DFT results

- bare monoclinic HfO2(-111), surface Hf atom (bonded to 5 O, and to O of the adsorbate; 1.1 Å below the adsorbate-free surface's top heavy atom) beside intact adsorbed EtCOOH, coverage 0.76 per nm²: PBEsol ΔSCF on r²SCAN+rVV10 geometries (remark: its lab check passed, but had no case like this; at best metastable, as a reacted form is lower; a bond of the surface opens; less sure for a transition metal in a compound) core-level Hf 4f7/2 binding-energy shift (relative to the substrate's own line) -0.09 eV